Calculated properties

TASK on r2SCAN+rVV10 geometries gives a shorted ZrO2-based FeCAP (Pca21 phase, (111) orientation) with Al(111) electrodes (6 cation monolayers, single-domain state, abrupt contacts to face-centred cubic Al strained onto the film, P defined relative to centrosymmetric cubic fluorite) (remark: not checked against measurements) an out-of-plane electric field in the film (negative if it opposes the polarization) of 1.1 MV/cm. LDA on r2SCAN+rVV10 geometries predicts that (001)-oriented polar orthorhombic Hf0.5Zr0.5O2 (space group Pca2_1) between short-circuited (110)-oriented molybdenum electrodes (8 cation planes thick, ordered alloy, bcc Mo strained to fit the film, abrupt single-domain model, polarization counted from cubic fluorite, with W in place of all the outermost cations and 1 O added for each outermost cation at its top interface, polarized toward the top interface) (remark: not checked against measurements) has an out-of-plane electric field in the film (negative if it opposes the polarization) of -1.4 MV/cm. PBEsol on r2SCAN+rVV10 geometries gives a shorted capacitor of wurtzite AlN (0001) between N-ended TiN(111) electrodes (8 cation planes thick, rock-salt TiN strained to fit the film, abrupt single-domain model) (remark: not checked against measurements; an electrode reconstructed; sensitive to the k-mesh) an out-of-plane electric field in the film (negative if it opposes the polarization) of 2.1 MV/cm. LDA on r2SCAN+rVV10 geometries predicts that a tetragonal P4mm PbTiO3(001) slab between two TiN(001) contacts held at the same potential (16 cation planes thick, ending in TiO2 below and PbO above, rock-salt TiN strained to fit the film, abrupt single-domain model, polarized away from the top interface) (remark: not checked against measurements; the electrode is strained by up to 8.1%; sensitive to the k-mesh; carriers spilled into the film in r2SCAN+rVV10, so barriers and fields reflect a pinned band edge, not the interface) has an out-of-plane electric field in the film (negative if it opposes the polarization) of -0.8 MV/cm.